Calculations on the reaction Al(C2H5)2* + F* → Al vacancy + AlF(C2H5)2(g) at a top Al atom (originally bonded to 3 F and 3 O) on fluorinated α-Al2O3(0001), with 10.2 F per nm² (in a rebuilt form of the surface, 1.37 nm² cell) with r2SCAN+rVV10 (remark: not checked against measurements; a state may be metastable; the starting site has a lower form; the surface has many rebuilt forms, and lower ones may exist) yield a desorption energy of the etch product of 3.74 eV.
Calculations on Si-Si scission by OH⁻(aq) (Si model cluster: Si(OH)3-SiH3) (associative pathway, 4 additional explicit waters, etchant concentration 1 mol/L) with LC-ωPBE-D3(BJ)/SMD//B3LYP-D4 (remark: this method missed its lab check) yield a Gibbs energy barrier at 25 °C (largest rise from the reactants or any minimum reached first) of 57.2 kJ/mol and a log10 of the Eyring rate per bond in s⁻¹ (25 °C, 1 mol/L of etchant) of 2.8.
Calculations on an In atom (bonded to 6 O at 2.13 to 2.38 Å) in amorphous indium gallium oxide with an atomic In:Ga ratio of 3:1 (undefected host, quenched structure no. 1) with r2SCAN with semicore states (remark: such values missed their lab check, which had only other elements; a learned potential made the glass) yield a quadrupole coupling C_Q of ¹¹⁵In of -245 MHz.
Calculations on cyclo-CH2CH2CH2CHCH adsorbed on the Ni/Si-terminated NiSi(111) surface with rev-vdW-DF2 (remark: this method missed its lab check) yield an adsorption energy (negative if bound) of -1.73 eV and a formation energy (against CH4(g) and H2(g)) of 3.08 eV.
With r2SCAN+rVV10, we obtain for RuCp2 adsorbed on bare anatase TiO2(101) (molecular adsorbate, areal density 0.86 nm⁻²) a deformation energy of the surface of 0.07 eV, a deformation energy of the adsorbate of 0.02 eV, an interaction energy of the deformed adsorbate and surface of -0.75 eV and a nonlocal dispersion term of the adsorption energy of -0.39 eV.
With DFT (r2SCAN), we obtain for an oxygen divacancy (Vac_O–Vac_O) in beta-Ga2O3 (charge +2, on the O site with 3 Ga at 1.84 to 1.94 Å, atom: Ga with 2 O at 1.86 Å and 1 Ga at 2.50 Å, 1.4 Å from the defect) (remark: the vacancy's electrons may be shared out unevenly) a Bader charge of Ga (ground state) of 1.06 e and a change in the Bader charge of Ga (from the perfect crystal) of -0.85 e.
Calculations on MeOH adsorbed on Ge(100)-(2×1), with one H on each dimer atom (coverage 0.78 per nm², intact) with ωB97M-V//r2SCAN+rVV10 (remark: not checked against measurements) yield an adsorption energy (negative if bound) of -0.35 eV.
With RPBE, we obtain for a 2-atom Au cluster on θ-TaN(0001) terminated by one monolayer of NH in the next N positions (most stable configuration found, no reaction with the surface) (remark: the same calculation in r2SCAN+rVV10 missed its lab check; an idealized termination) a binding energy per atom against isolated adatoms (positive if bound) of 0.47 eV, an energy to detach one atom as an isolated adatom of 0.94 eV, an energy per atom relative to the bulk metal of 1.22 eV and a binding energy per atom against free atoms (positive if bound) of 1.24 eV.
With r2SCAN+rVV10, we obtain for the reaction Li* + F* + H2(g) → LiH* + HF(g) at a top Li atom (originally bonded to 5 F) on (100) facet of LiF (surface area of 1.18 nm² per cell) (remark: not checked against measurements) a reaction energy of the ligand's uptake of 2.66 eV.
Calculations on a Ga atom (bonded to 4 O; to 5 O without the defect; 3.60 Å from the defect) at interstitial H (charge -1; as a hydroxyl; nearest metals Ga at 2.4 Å, Ga at 2.6 Å, Zn at 2.9 Å, In at 2.9 Å and Zn at 3.0 Å) in amorphous-phase InGaZnO4 with DFT (r2SCAN) (remark: such values missed their lab check; a learned potential made the glass; it may ionize in a larger cell; metals trap two of the electrons, and in HSE06 such forms are almost never as stable as charge +1; includes a lasting rearrangement of the glass) yield a quadrupole coupling C_Q of ⁷¹Ga of -12.6 MHz and a field-gradient asymmetry η of 0.83.
With DFT (PBEsol), we obtain for substitutional Be (Be_Ta) in Ta (space group Im-3m) (remark: this method missed its lab check) an isotropic principal value of the elastic dipole (positive if it expands the crystal) of -8.3 eV.
Calculations on an O vacancy near the interface of HfO2/SiO2 on Si(110) (0.9 Å into the amorphous HfO2 from interface 2, the first interface of SiO2 with HfO2, at a site bonded to 3 Hf, Fermi level at the VBM of Si, against O2 molecules) with HISS (remark: one site in one model; not checked against measurements) yield a formation energy (charge +1) of 5.95 eV and a formation energy (charge 0) of 6.80 eV.
With ωB97M-V/SMD//B3LYP-D4 with no outer waters, we obtain for the aqueous conversion of [Hg(C2H3N3)(H2O)5]²⁺ (octahedral, singlet, ligand bound by 1 ring N, protonated at ring N) to [Hg(C2H3N3)(H2O)3]²⁺ (tetrahedral, singlet, ligand bound by 1 ring N, protonated at ring N) (balanced by liquid water; ligand, in any protonation state: 1,2,4-triazole) (remark: not checked against measurements) a standard Gibbs energy change at 25 °C of -2.1 kJ/mol.
With r2SCAN+rVV10, we obtain for SiH3Cl adsorbate on TiN(111) capped with a saturated NH layer in place of the next N layer (molecular adsorbate, areal density 1.08 nm⁻²) (remark: an idealized termination) a deformation energy of the surface of 0.01 eV, a deformation energy of the adsorbate of 0.00 eV, an interaction energy of the deformed adsorbate and surface of -0.30 eV, a nonlocal dispersion term of the adsorption energy of -0.20 eV, a zero-point energy change on adsorption of 0.02 eV and a highest harmonic wavenumber of the adsorbate of 2249 cm-1.
Calculations on the formation of Rh(SiClF2)(CO)2 from RhCl(CO)2 and SiF2 via gas-phase insertion with PBE0-D3(BJ)//ωB97X-D3(BJ) (remark: the same calculation in ωB97M-V missed its lab check on transition metals' reaction enthalpies) yield a reaction enthalpy at 298 K of -233.0 kJ/mol.
Calculations on an S atom (bonded to 4 Mo of the surface) of reacted SF6 (split into S (on Mo) and 6 × F (on Mo)) on Mo(110) (clean surface) (at a coverage of 0.89/nm²) with r2SCAN on r2SCAN+rVV10 geometries (remark: other products may be lower) yield a Bader charge of S (ground state) of -0.85 e, a Bader charge of S (with the core hole, counting its charge) of -0.64 e and an adsorbate's gain of Bader electrons with the core hole (which overstates the charge transfer) of 0.81.